{"compound": "CuSbS2O8", "space_group": "Pm", "method": "PBEsol", "shortest center-to-vertex distance in the Cu coordination polyhedron [angstrom]": 1.954, "maximum first-shell bond length around copper [angstrom]": 1.991}
{"compound": "monoclinic CuGaW2O8", "space_group": "P2, no. 3", "method": "r2SCAN", "shortest center-to-vertex distance in the Cu coordination polyhedron [angstrom]": 2.053, "maximum first-shell bond length around copper [angstrom]": 2.219}
{"compound": "monoclinic AgCu2Sn", "space_group": "Pm, no. 6", "method": "LDA", "shortest center-to-vertex distance in the Cu coordination polyhedron [angstrom]": 2.560, "maximum first-shell bond length around copper [angstrom]": 3.108}
{"compound": "monoclinic Cu2Ag5In3", "space_group": "Pm, no. 6", "method": "PBE", "shortest center-to-vertex distance in the Cu coordination polyhedron [angstrom]": 2.671, "maximum first-shell bond length around copper [angstrom]": 3.135}
{"compound": "Cu2CdSnO4", "space_group": "C2/m", "method": "PBE", "shortest center-to-vertex distance in the Cu coordination polyhedron [angstrom]": 1.865, "maximum first-shell bond length around copper [angstrom]": 1.875}
{"compound": "monoclinic Cu2WS2Se2", "space_group": "P2, no. 3", "method": "rev-vdW-DF2", "shortest center-to-vertex distance in the Cu coordination polyhedron [angstrom]": 2.296, "maximum first-shell bond length around copper [angstrom]": 2.747}
{"compound": "monoclinic Ni3Cu5", "space_group": "Cm, no. 8", "method": "PBEsol", "shortest center-to-vertex distance in the Cu coordination polyhedron [angstrom]": 2.466, "maximum first-shell bond length around copper [angstrom]": 2.527}
{"compound": "AuCu2Sn3", "space_group": "Cm", "method": "r2SCAN", "shortest center-to-vertex distance in the Cu coordination polyhedron [angstrom]": 2.499, "maximum first-shell bond length around copper [angstrom]": 2.894}
{"compound": "monoclinic IrCoCu4Al6", "space_group": "P2/m, no. 10", "method": "PBEsol", "shortest center-to-vertex distance in the Cu coordination polyhedron [angstrom]": 2.336, "maximum first-shell bond length around copper [angstrom]": 2.441}
{"compound": "VCuCl2F", "space_group": "C2/m", "method": "r2SCAN", "shortest center-to-vertex distance in the Cu coordination polyhedron [angstrom]": 2.405, "maximum first-shell bond length around copper [angstrom]": 2.405}
{"compound": "monoclinic La4AgAuCu2Se8", "space_group": "P2, no. 3", "method": "PBEsol", "shortest center-to-vertex distance in the Cu coordination polyhedron [angstrom]": 2.399, "maximum first-shell bond length around copper [angstrom]": 2.413}
{"compound": "Ti4NiCu3Al4", "space_group": "Pm", "method": "PBE", "shortest center-to-vertex distance in the Cu coordination polyhedron [angstrom]": 2.405, "maximum first-shell bond length around copper [angstrom]": 2.917}
{"compound": "monoclinic Mn2Cu3", "space_group": "C2/m, no. 12", "method": "PBEsol", "shortest center-to-vertex distance in the Cu coordination polyhedron [angstrom]": 2.530, "maximum first-shell bond length around copper [angstrom]": 2.621}
{"compound": "monoclinic VCuBr2F", "space_group": "P2/m, no. 10", "method": "r2SCAN", "shortest center-to-vertex distance in the Cu coordination polyhedron [angstrom]": 2.548, "maximum first-shell bond length around copper [angstrom]": 2.548}
{"compound": "CoAu2Cu3", "space_group": "P2/m", "method": "PBE", "shortest center-to-vertex distance in the Cu coordination polyhedron [angstrom]": 2.573, "maximum first-shell bond length around copper [angstrom]": 2.757}